According to r²SCAN, the (112̄0) Al₃As₂Sb surface (P3m1) (10.3 Å thick) has an E_vac − E_VBM of 5.3 eV.

At the r²SCAN level, the point defect Cd_{Mg} (site 2 of 2) in SnAlMg₆ (P6̄m2) (substitution level 1/18) shows a DOS within ~0.4 eV of EF of 0.387 states/eV per atom.

According to GGA-PBEsol, the neutral point defect V_{Li} (site 1 of 2) in NbTaLi₂O₆ (R3) (40-atom host supercell) has a total spin moment ms of the cell of 1 μ_B and a maximum local spin moment of 0.081 μ_B.

At the GGA-PBE level, the (010) W₂NbTaO₈ surface (Cmm2) (7.0 Å thick) (remark: doubtful: it includes the strain energy of another functional's geometry) shows a γ_surf of 1.2 J/m².

According to GGA-PBEsol, Pt4SiGe (I41/amd) has an E_f of -0.6 eV atom⁻¹.

At the GGA-PBEsol level, the neutral point defect Se_{Te} (site 2 of 3) in Cd₅Se₂Te₃ (Cm) (30-atom host supercell) shows a mean outward relaxation of the nearest neighbours around the defect of -0.133 Å and a maximum host-atom displacement of 0.138 Å.

At the HSE06@PBE level, GeSiO₄ (C222₁) shows a calculated smallest direct gap of 6.318 eV.

At the GGA-PBE level, Li8Ge2SO7 (Pm) (remark: doubtful) shows a mh* (harmonic average over directions) of 1.657 m_e.

At the DFT-LDA level, the neutral point defect V_{Zn} (site 1 of 3) in Zn₅Mg₃O₈ (Amm2) (32-atom host supercell) shows a total spin moment ms of the cell of 1.984 μ_B and a maximum local spin moment of 0.282 μ_B.

According to GGA-PBEsol, Co substituting for Pd in PdSe2 (Pa-3) (1 in 8) has a substitution energy of -0.2 eV.

According to PET-OMat-S (machine-learned potential), CoMnCaP₂ (I4̄m2) has a minimum optical phonon frequency ω_min at the Γ point (imaginary modes negative) of 181.8 1/cm.

At the PET-MAD-S 1.6 (machine-learned potential) level, In2AlAsN2 (Cm) shows a longitudinal sound speed in the polycrystalline material of 5.369 km s⁻¹, a shear sound speed (polycrystalline) of 2.765 km s⁻¹ and a Debye temperature from elastic constants of 359.5 K.

At the GGA-PBEsol level, D019 Co₃W (P6₃/mmc) shows an a-axis lattice constant of 5.046 Å and a lattice constant c of 4.045 Å. In experiments on it, a = 5.13, c = 4.13 Å (Ni3Sn type (D0_19), X-ray diffraction).

At the r²SCAN level, AlFe (Pm3̄m) shows a net magnetic moment μ of 0.4 μB/atom.

According to r²SCAN+D3(BJ), the (100) GaAlN₂ surface (P4̄m2) (11.0 Å thick) has a γ_surf of 2.5 J/m².

At the DFT-LDA level, a 2D sheet of As₄Se₅S (remark: doubtful: it relaxed to a cell whose proportions differ from the given one's by over 8%) shows a conduction band minimum below the vacuum level of 3.8 eV.

At the PBEsol+D3 level, the (0001) β-Si₃N₄ surface (P6₃/m) (5.9 Å thick) shows a calculated band gap Eg of 2.1 eV. Measurements on bulk Si3N4 (amorphous) find a band gap of 5.0 eV (298 K).

According to MACE-MPA-0 (machine-learned potential), Cu3HfSb2 (P4mm) has a cell volume per atom of 18 Å³ per atom.

At the GGA-PBEsol level, LiGdSe2 (R-3m) shows a maximum local spin moment of 6.901 μ_B.

At the GGA-PBEsol level, the neutral point defect Sc_{Ta} in InTaScC (P6₃mc) (+0.8% biaxial (0001) strain, 32-atom supercell, elemental reference states) shows a defect formation energy of -0.1 eV.

At the DFT-LDA level, Sb substituting for Te in 2H-MoTe2 (P63/mmc) (1 in 16) (remark: doubtful: it includes the strain energy of another functional's geometry) shows a substitution energy of 1.1 eV.

According to DFT-LDA, ReMoS₄ (Pm) has a DOS within ~0.2 eV of EF of 0.459 states/eV per atom.

According to DFT-LDA, the (112̄0) In₂PSb surface (R3m) (8.9 Å thick) has a γ_surf of 0.6 J/m².

According to PET-OMat-S (machine-learned potential), the (0001) CdSc₃ surface (P6₃/mmc) (7.8 Å thick) has a γ_surf of 1.1 J/m².